DFT results

Compound & Space group & Case & Functional & Remark & Result \\
\hline
clean Ta(110) & - & Cl atom (in Cl4Ta; bonded to Ta, and to 2 Ta of the surface; one of 2 alike) of the adsorbed product of the step TaCl5 → TaCl4* + Cl*, coverage 0.81 per nm² & r²SCAN ΔSCF on r²SCAN+rVV10 geometries & not checked against measurements; the product may have lower forms & ΔEB(Cl 2p3/2) + Φ(adsorbate-free surface), relative to the average over 5 Cl bonded to Ta in gaseous TaCl₅ -1.37 eV; initial-state part of the Cl 2p3/2 shift (relative to Cl bonded to Ta in gaseous TaCl5, a mean over 5 such atoms, after adding the adsorbate-free surface's work function) 1.03 eV; final-state (screening) part of the Cl 2p3/2 shift (relative to Cl bonded to Ta in gaseous TaCl5, a mean over 5 such atoms, after adding the adsorbate-free surface's work function) -2.40 eV \\
rutile SnO₂, clean (110) surface & - & ordered monolayer of the thiol C7H8S (R-SH → RS* + H*, R = benzyl, H* on a surface anion), 4.66 molecules per nm², 2 per cell & rev-vdW-DF2 & this kind of calculation missed its lab check; sensitive to the slab's thickness; such changes were mostly too negative; may be far off, as the layer closes the slab's gap & Φ_coated − Φ_uncoated (step in E_vac at zero band bending) -2.74 eV \\
beta-Si₃N₄ & P6₃/m & Hf-P pair (Hf_Si–P_Si), charge 0, spin 1/2, about C1 symmetry, nucleus: Hf with 5 N at 1.99 to 2.71 Å, part of the defect and with the most spin & HSE & hardly checked against measurements for such a metal; this charge is never the stable one; the orbital term is left out, and may be large; the isotropic part lacks core polarization & ¹⁷⁷Hf principal hyperfine coupling constant (smallest in magnitude) 34.2 MHz; ¹⁷⁷Hf HFC principal value Aii (second largest in magnitude) 38.6 MHz; largest-magnitude principal value of the ¹⁷⁷Hf hyperfine tensor 85.4 MHz \\
amorphous In-Ga-Zn oxide (In:Ga:Zn = 2:3:1) & - & O atom (bonded to 2 In and 1 Ga; 3.71 Å from the defect) at an O vacancy holding one H (charge -1; as H on metal; the missing O was bonded to 2 In and 2 Ga; nearest metals Ga at 1.8 Å, In at 2.4 Å, Ga at 2.5 Å, In at 3.1 Å and In at 3.3 Å) & HSE06 on r²SCAN geometries & such values missed their lab check; a learned potential made the glass; it may ionize in a larger cell; metals trap two of the electrons, and in HSE06 such forms are almost never as stable as charge +1 & oxygen-17 quadrupolar coupling C_Q 6.21 MHz \\
the product complex of the gas-phase ligand exchange TiF4 + SiCl(CH3)3 → TiClF3 + SiF(CH3)3 & - & singlet & ωB97X-D3(BJ) & - & relative entropy at 298 K and 1 bar (vs. separated reactants) -137.6 J/(mol K); sum of Hirshfeld charges on the atoms of the first reactant -0.13 e \\
0°-aligned MgCl₂-on-HfS₂ heterobilayer in the AbC AbC registry & - & sites lettered from the bottom, anions in capitals, strained to a common lattice & LDA & not checked against measurements & computed band-gap energy 0.96 eV \\
hexagonal SiC & P6₃mc & wurtzite structure, in tension along [10-10], other stresses relaxed & HSE06 on r²SCAN geometries & on a coarse k-mesh that may miss the band edges & Eg at σ_max(r2SCAN) 1.73 eV \\
beta-Ga₂O₃ & - & Be substituting for Ga, charge 0, spin 1/2, on the Ga site with 4 O at a mean 1.84 Å, about Cs symmetry, nucleus: Ga with 4 O at 1.83 to 1.87 Å, 3.36 Å from the atom with the most spin, mean of 2 alike & HSE & - & nuclear quadrupole coupling constant (NQCC) of gallium-69 22.1 MHz; EFG asymmetry parameter η 0.23; net unpaired spin inside the atomic Voronoi polyhedron 0.000 electrons \\
cubic Sc2O3 & Ia-3 & Zr on Sc's site next to Zr on Sc's site, charge -2, on the Sc site with 6 O at 2.08 to 2.16 Å, atom: O with 2 Sc at 2.01 to 2.15 Å and 2 Zr at 2.04 to 2.14 Å, 2.0 Å from the defect & HSE06 ΔSCF on r²SCAN geometries & such values missed their lab check & O 1s BE shift vs. pristine crystal -0.22 eV \\
Si & - & Ge-Zn pair (Ge_Si–Zn_Si), net spin 2 μB at charge 0 and 1 μB at charge -1 & r²SCAN & the spin is unsure; the carrier changes its orbital on the way; depends on the cell's size; such barriers missed their lab check, and real ones can be far lower & Eb (Marcus), electron capture, q = 0 1.54 eV; Marcus barrier height for hole trapping at the defect with charge -1 0.15 eV \\
gaseous RuO2Br & - & name: bromodioxoruthenium & B2GP-PLYP-D3(BJ)//ωB97X-D3(BJ) & not checked against measurements; this method's vertical and adiabatic electronic energies are in an impossible order, so at least one is poor & IP_vert 9.99 eV \\
CoSi₂(111) surface reaction Si₂Cl₆* → SiCl₂SiCl₃* + Cl* (Si-terminated slab, 16.1 at./nm² of preadsorbed Si) & - & 1.12 nm² cell & harmonic transition-state theory on RPBE//rev-vdW-DF2 & may be too fast, as any rise to the separated fragments isn't counted; the reactant is unbound in this method, so this means little & base-10 logarithm of the forward reaction rate constant in s⁻¹ at 200 °C -0.5; base-10 logarithm of the forward reaction rate constant in s⁻¹ at 300 °C 1.7; base-10 logarithm of the forward reaction rate constant in s⁻¹ at 400 °C 3.3 \\